First-principles data

ceria (CeO2) (Fm-3m), interstitial O, in the growth that favours it most by r2SCAN with HSE06 band edges (remark: further charges may be stable) → E_form at the VBM (q = +4) 1.16 eV, E_form at the VBM (q = +3) 0.76 eV, E_form at the VBM (q = +2) 0.63 eV
CFeMgY2 (P4/mmm) by r2SCAN + SOC → iron orbital moment m_orb for S ∥ c 0.061 Bohr magnetons, Fe orbital magnetic moment (spin quantization axis along a) 0.030 Bohr magnetons